First-principles data

VPt12Al3 (P4/mmm, No. 123) by DFT-r2SCAN -> nearest neighbours (Pt–Al) 2.71 Å, nearest neighbours (Pt–Pt) 2.74 Å, nearest neighbours (V–Pt) 2.74 Å
Cu8As (I4/mmm, No. 139) by DFT-r2SCAN -> width of hyperbolic range 0.00 eV, mean interband ε2 from 800 to 2500 nm 52
Co2FeGe (P4/mmm, No. 123) by DFT-r2SCAN -> states at the Fermi level per eV per atom of its element (Co 3d) 0.15, states at the Fermi level per eV per atom of its element (Fe 3d) 0.29, states at the Fermi level per eV per atom of its element (Ge 4s) 0.024, states at the Fermi level per eV per atom of its element (Ge 4p) 0.21
VRuIrZn (F-43m, No. 216) by DFT-r2SCAN -> volume 13.4 Å³/atom
Ca8CuZn2 (Cm) by DFT-r2SCAN -> quadrupole coupling size (Zn) 5.20 MHz, highest NQR line (Zn) 1.51 MHz
Na2AgCaF6 (P1, No. 1) by DFT-r2SCAN -> effective density of valence states at 300 K 1.1e+21 per cm³, distance to the next valence band of its spin 0.99 eV, distance to the valence top of the other spin 0.29 eV
MoFeAs (Pnma) by DFT-r2SCAN -> electrons per atom (filled shells, As 4p) 3.6, band centre from the Fermi level (filled shells, As 4p) -5.47 eV
Zr2TiInC (P4/mmm) by DFT-r2SCAN (remark: metallic, and in good metals electrons carry most of the heat) -> bulk over shear modulus 1.73, longitudinal sound speed 6.11 km/s, transverse sound speed 3.49 km/s, mean sound speed 3.88 km/s, Debye temperature 442 K, minimum lattice thermal conductivity 1.1 W/(m K)
C14H32Cl8Fe2N4O6 (P-1, No. 2) by r2SCAN+rVV10 -> hole mass (along b) 20 m_e
Ta3VC2As2 (P3m1) by DFT-r2SCAN -> unscreened plasma energy of free electrons 4.58 eV, least unscreened plasma energy over polarisations 4.45 eV, lowest plasmon 22.30 eV, sunlight absorbed by an opaque piece 44 %, daylight through a 10 nm film 23 %, width of hyperbolic range 0.00 eV
Na2EuP4O12 (P4/nbm, No. 125) by DFT-r2SCAN -> site moments (Eu) 6.80 μB
Cs2NiVS4 (C2/c) by r2SCAN+rVV10 -> mean Bader basin volume (Cs) 36.8 Å³, mean Bader basin volume (Ni) 12.8 Å³, mean Bader basin volume (V) 9.6 Å³, mean Bader basin volume (S) 31.7 Å³